According to HSE06, Ti6BSb2 in P-62m has a bulk modulus B of 139 GPa.
At the HSE06 level, tantalum diantimonide in Immm shows a formation energy of 0.50 eV atom⁻¹.
According to r2SCAN, BaAu3Ga2 in P6/mmm has a ρ_0 × λ (∥ c) of 7.757 10⁻¹⁶ Ω m².
At the r2SCAN level, ZrRhPdCu in Pmmm shows a volume of 15.1 Å³/atom.